According to PBEsol, the band of the P-H stretch of PH2 bonded to Si (2 modes per cell) at the reacting site after the step PH3(g) → PH2* + H* (at the two atoms of one dimer (bare Si and bare C)) on clean Si(001)-2×1 (2.4 nm² cell) (remark: not checked against measurements; the product may have lower forms; rough, from few k-points) has an IR intensity per cell summed over both in-plane directions of 14 km/mol.